First-principles data

formula & symmetry & system & method & remark & result \\
\hline
SrHfP2 & R3m & - & OFR2 & - & density of states within about 0.4 eV of the Fermi energy 0.156 states/eV per atom \\
Pt$_2$Ti$_2$SiGe & P4mm & - & r2SCAN & - & mean atomic volume 15.6 Å3/atom \\
Mg$_3$HgZn$_4$Te$_8$ & P3m1 & neutral zinc on the magnesium site (site 2 of 3), relative to the pure elements, supercell of 48 atoms & SevenNet-0 (machine-learned potential) & - & formation energy E$_f$ 0.82 eV \\
Ti$_2$Pd$_5$ (001) surface & C2/c & thickness t = 3.5 Å & SevenNet-0 (machine-learned potential) & - & γ$_{surf}$ 1.47 J m-2 \\
BaMg$_6$Ga$_4$ & P$\bar{6}$m2 & neutral gallium vacancy defect (9-fold site), relative to the pure elements, supercell of 33 atoms & rev-vdW-DF2 & doubtful: it includes the strain energy of another functional's geometry & formation energy E$_f$ 1.09 eV \\
V$_4$GaSi & P4/mmm & - & r2SCAN & - & a-axis lattice constant 3.127 angstrom; unit-cell parameter c 8.154 angstrom; ρ 6.281 g/cm^3; mean nearest-neighbor separation 2.568 angstrom; mean Si–neighbor distance (14 nearest neighbors) 2.744 angstrom \\
SiCO$_4$ & P1 & - & B3PW91 & - & computed band-gap energy 8.80 eV \\
Al$_6$N$_5$P & R3 & - & PBEsol & - & mean atomic volume 11.8 Å3/atom \\
Pd$_8$AuSn$_2$ & P$\bar{1}$ & gallium substitutional on tin, 1-in-6 replacement & HSE12 & - & density of states within about 0.4 eV of the Fermi energy 0.271 states/eV per atom \\
MgSc$_5$Ni$_4$ & P4/mmm & - & r2SCAN & - & a-axis lattice constant 3.180 angstrom; unit-cell parameter c 17.01 angstrom; ρ 4.670 g/cm^3; mean nearest-neighbor separation 2.758 angstrom; minimum interatomic distance 2.686 angstrom \\
K$_2$In$_2$I$_5$Br & P1 & - & HSE06 & - & mean atomic volume 44.4 Å3/atom \\
MgRh$_2$ZnGa$_2$ & P$\bar{3}$m1 & neutral zinc on the magnesium site, 36 atoms per supercell & r2SCAN & - & average nearest-neighbor outward relaxation at the defect site -0.021 angstrom; maximum atomic displacement in the host lattice 0.052 angstrom \\